{"compound": "AlWMo2", "space_group": "P2/m", "system": "(100)-plane biaxial strain: +1.6%", "method": "r2SCAN", "first-shell W bond distance (max.) [Å]": 2.751, "lattice strain perpendicular to the (100) planes [%]": -1.123}
{"compound": "TaWC", "space_group": "C2/m", "system": "(001)-plane biaxial strain: -2.4%", "method": "PBE", "first-shell W bond distance (max.) [Å]": 2.149, "lattice strain perpendicular to the (001) planes [%]": 1.625}
{"compound": "W2RhCo5", "space_group": "Amm2", "system": "+1% biaxial strain in the (100) plane", "method": "PBEsol", "first-shell W bond distance (max.) [Å]": 2.678, "lattice strain perpendicular to the (100) planes [%]": -0.636}